| crystal | space group | system | method | remark | result |
|---|---|---|---|---|---|
| Ag2ZnSiS4 | I-42m | - | SevenNet-0 (machine-learned potential) | without LO-TO splitting | highest Γ-point phonon frequency 444 cm-1 |
| Sn2Ga2Te5 | P-3m1 | - | SCAN | - | calculated bandgap 0.0 eV |
| BaSrHf2O6 | Amm2 | -1% biaxial strain in the (001) plane | mBJ | - | electron effective mass 0.53 m0 |
| MgCd2ZnS4 | P3m1 | P3m1 order with 10% unlike pairs | rSCAN | doubtful: it includes the strain energy of another functional's geometry | ΔE relative to the P3m1 ordered structure (40% unlike pairs) 0.713 meV atom⁻¹ |
| ordered AlSe0.5S0.5 | P-3m1 | - | r2SCAN+D3(BJ) | - | calculated bandgap 1.5 eV |
| Tb4CoGa12 | Im-3m | - | DFT-PBE | - | lattice parameter a 8.598 angstrom |
| WMoO6 | P21 | +2.4% biaxial strain in the (001) plane | WC | - | E_strain 4.094 meV atom⁻¹; direction-averaged in-plane stress σip (positive for tension) 2.545 GPa |
| Ba2AlTaO6 | P4/mmm | - | HSE06@PBE | - | calculated minimum direct band gap 3.144 eV |
| maricite NaMnPO4 | Pnma | -1% biaxial strain in the (100) plane | DFT (r2SCAN) | not the ground state | largest atomic spin magnetic moment 4.199 μB; E_strain 1.049 meV atom⁻¹; direction-averaged in-plane stress σip (positive for tension) -1.431 GPa |
| NbRu2Mn | Fm-3m | - | rSCAN | - | magnetization M 1.1 μB/atom |
| Ru5Co3Al8 | Pmmm | - | SevenNet-l3i5 (machine-learned potential) | - | formation enthalpy -0.7 eV per atom |
| BaCaHf2O6 | Pmm2 | at 2 GPa | PBE0 | - | calculated bandgap 6.1 eV |